{"formula": "monoclinic Hf3Ba2S8", "sg": "#12", "case": "for T = 600 K", "xc": "r2SCAN+rVV10", "frequency below which heat is carried (50%) [cm-1]": 30, "frequency below which heat is carried (90%) [cm-1]": 95}
{"formula": "BaSrMgSi2O7", "sg": "P21", "case": "at 600 K", "xc": "r2SCAN", "frequency below which heat is carried (50%) [cm-1]": 49, "frequency below which heat is carried (90%) [cm-1]": 476}
{"formula": "monoclinic Ba2PdP2O8", "sg": "#12", "case": "for T = 600 K", "xc": "r2SCAN", "frequency below which heat is carried (50%) [cm-1]": 47, "frequency below which heat is carried (90%) [cm-1]": 240}
{"formula": "monoclinic YbKSiS4", "sg": "#4", "case": "for T = 600 K", "xc": "r2SCAN", "frequency below which heat is carried (50%) [cm-1]": 31, "frequency below which heat is carried (90%) [cm-1]": 62}
{"formula": "In2WO6", "sg": "P42/mnm", "case": "at 300 K", "xc": "r2SCAN", "frequency below which heat is carried (50%) [cm-1]": 64, "frequency below which heat is carried (90%) [cm-1]": 159}
{"formula": "triclinic ZrCaGeO5", "sg": "#2", "case": "for T = 300 K", "xc": "r2SCAN", "frequency below which heat is carried (50%) [cm-1]": 77, "frequency below which heat is carried (90%) [cm-1]": 490}
{"formula": "monoclinic FeSeO3F", "sg": "#14", "case": "for T = 300 K", "xc": "r2SCAN+U", "frequency below which heat is carried (50%) [cm-1]": 51, "frequency below which heat is carried (90%) [cm-1]": 180}
{"formula": "tetragonal BeS", "sg": "#136", "case": "for T = 600 K", "xc": "r2SCAN", "frequency below which heat is carried (50%) [cm-1]": 138, "frequency below which heat is carried (90%) [cm-1]": 257}
{"formula": "triclinic MnVP2O8F2", "sg": "#2", "case": "for T = 600 K", "xc": "r2SCAN+U", "frequency below which heat is carried (50%) [cm-1]": 80, "frequency below which heat is carried (90%) [cm-1]": 404}
{"formula": "tetragonal Sr3P2", "sg": "#122", "case": "for T = 300 K", "xc": "r2SCAN+rVV10", "frequency below which heat is carried (50%) [cm-1]": 34, "frequency below which heat is carried (90%) [cm-1]": 68}
{"formula": "Na2SrP4O12", "sg": "P4/nbm", "case": "at 300 K", "xc": "r2SCAN", "frequency below which heat is carried (50%) [cm-1]": 61, "frequency below which heat is carried (90%) [cm-1]": 457}
{"formula": "tetragonal TaRhNiO6", "sg": "#102", "case": "for T = 600 K", "xc": "r2SCAN+U", "frequency below which heat is carried (50%) [cm-1]": 62, "frequency below which heat is carried (90%) [cm-1]": 215}
{"formula": "monoclinic ScP5", "sg": "#11", "case": "for T = 300 K", "xc": "r2SCAN", "frequency below which heat is carried (50%) [cm-1]": 91, "frequency below which heat is carried (90%) [cm-1]": 185}
{"formula": "scheelite-type ZnCaF4", "case": "for T = 300 K", "xc": "r2SCAN", "frequency below which heat is carried (50%) [cm-1]": 55, "frequency below which heat is carried (90%) [cm-1]": 237}
{"formula": "monoclinic PtAgO2", "sg": "#10", "case": "for T = 300 K", "xc": "r2SCAN", "frequency below which heat is carried (50%) [cm-1]": 148, "frequency below which heat is carried (90%) [cm-1]": 259}
{"formula": "Cu2Sc2Ge4O13", "sg": "P21/m", "case": "at 600 K", "xc": "r2SCAN", "frequency below which heat is carried (50%) [cm-1]": 50, "frequency below which heat is carried (90%) [cm-1]": 249}
{"formula": "distorted-rutile NbO2", "sg": "#88", "case": "for T = 600 K", "xc": "r2SCAN", "frequency below which heat is carried (50%) [cm-1]": 82, "frequency below which heat is carried (90%) [cm-1]": 206}
{"formula": "monoclinic GeSeS", "sg": "#14", "case": "for T = 600 K", "xc": "r2SCAN+rVV10", "frequency below which heat is carried (50%) [cm-1]": 34, "frequency below which heat is carried (90%) [cm-1]": 111}
{"formula": "Ti5Ge3", "sg": "P63/mcm", "case": "at 600 K", "xc": "r2SCAN", "frequency below which heat is carried (50%) [cm-1]": 97, "frequency below which heat is carried (90%) [cm-1]": 241}
{"formula": "orthorhombic CsB3O5", "sg": "#19", "case": "for T = 300 K", "xc": "r2SCAN", "frequency below which heat is carried (50%) [cm-1]": 133, "frequency below which heat is carried (90%) [cm-1]": 589}
{"formula": "monoclinic BP3N6", "sg": "#14", "case": "for T = 600 K", "xc": "r2SCAN", "frequency below which heat is carried (50%) [cm-1]": 120, "frequency below which heat is carried (90%) [cm-1]": 307}
{"formula": "trigonal ZnCdSr2O2S2", "sg": "#156", "case": "for T = 300 K", "xc": "r2SCAN", "frequency below which heat is carried (50%) [cm-1]": 51, "frequency below which heat is carried (90%) [cm-1]": 158}
{"formula": "LiMnVF6", "sg": "P321", "case": "at 300 K", "xc": "r2SCAN+U", "frequency below which heat is carried (50%) [cm-1]": 55, "frequency below which heat is carried (90%) [cm-1]": 162}
{"formula": "trigonal IrPtSrO6", "sg": "#149", "case": "for T = 600 K", "xc": "r2SCAN", "frequency below which heat is carried (50%) [cm-1]": 67, "frequency below which heat is carried (90%) [cm-1]": 179}
{"formula": "triclinic TiI4O12", "sg": "#2", "case": "for T = 300 K", "xc": "r2SCAN+rVV10", "frequency below which heat is carried (50%) [cm-1]": 52, "frequency below which heat is carried (90%) [cm-1]": 317}
{"formula": "monoclinic SrFe3P4O14", "sg": "#14", "case": "for T = 600 K", "xc": "r2SCAN+U", "frequency below which heat is carried (50%) [cm-1]": 60, "frequency below which heat is carried (90%) [cm-1]": 199}
{"formula": "rhombohedral LuKS2", "sg": "#166", "case": "for T = 600 K", "xc": "r2SCAN", "frequency below which heat is carried (50%) [cm-1]": 61, "frequency below which heat is carried (90%) [cm-1]": 123}
{"formula": "orthorhombic PtCa2O4", "sg": "#65", "case": "for T = 300 K", "xc": "r2SCAN", "frequency below which heat is carried (50%) [cm-1]": 93, "frequency below which heat is carried (90%) [cm-1]": 212}
{"formula": "trigonal HfSeS", "sg": "#156", "case": "for T = 300 K", "xc": "r2SCAN+rVV10", "frequency below which heat is carried (50%) [cm-1]": 42, "frequency below which heat is carried (90%) [cm-1]": 104}
{"formula": "orthorhombic GaO", "sg": "#44", "case": "for T = 600 K", "xc": "r2SCAN", "frequency below which heat is carried (50%) [cm-1]": 76, "frequency below which heat is carried (90%) [cm-1]": 173}
{"formula": "orthorhombic MnGdCsSe3", "sg": "#63", "case": "for T = 300 K", "xc": "r2SCAN+rVV10", "frequency below which heat is carried (50%) [cm-1]": 42, "frequency below which heat is carried (90%) [cm-1]": 127}
{"formula": "K2Hg3Ge2S8", "sg": "C2", "case": "at 300 K", "xc": "r2SCAN+rVV10", "frequency below which heat is carried (50%) [cm-1]": 22, "frequency below which heat is carried (90%) [cm-1]": 91}